Simulation summary

Q: What does r2SCAN+D3(BJ) give for K2CaPbI6 (Fm-3m) (remark: doubtful: it includes the strain energy of another functional's geometry)?
A: The E_f is -1.58 eV/atom.

Q: What does MS2 give for BaZnO2 (barium zincate) (P4/nmm) (remark: doubtful: it includes the strain energy of another functional's geometry)?
A: The E_f is -2.13 eV/atom.

Task: estimate the RPA@r2SCAN result for Hf2NbSb (P4/mmm).
Answer: E_f -0.38 eV/atom

Q: What does PBEsol give for Ca2Co2CuO5 (Amm2) (remark: doubtful)?
A: The E_f is -1.66 eV/atom.

Q: What does MACE-MPA-0 (machine-learned potential) give for Ti4CoAu3 (P4/mmm)?
A: The E_f is -0.35 eV/atom.

Task: estimate the r2SCAN result for Mo4Ag (I4/m).
Answer: E_f 0.39 eV/atom

Q: What does r2SCAN+rVV10 give for GeClI (Pnma)?
A: The E_f is -0.74 eV/atom.

Task: estimate the SCAN result for Cs2Sb2TeSe3 (P1) (remark: doubtful: it includes the strain energy of another functional's geometry).
Answer: E_f -0.72 eV/atom

Task: estimate the PET-OMat-S (machine-learned potential) result for WSnS4 (Cm) (remark: doubtful: it includes the strain energy of another functional's geometry).
Answer: E_f -0.26 eV/atom

Task: estimate the r2SCAN result for CaAgAs (P-6m2).
Answer: E_f -0.84 eV/atom

Q: What does MACE-MPA-0 (machine-learned potential) give for Ti3V3MoFe (R-3) (remark: doubtful: it relaxed to a cell whose proportions differ from the given one's by over 8%)?
A: The E_f is -0.03 eV/atom.

Task: estimate the PBEsol result for ScHfCu4Ga2 (P4/mmm).
Answer: E_f -0.16 eV/atom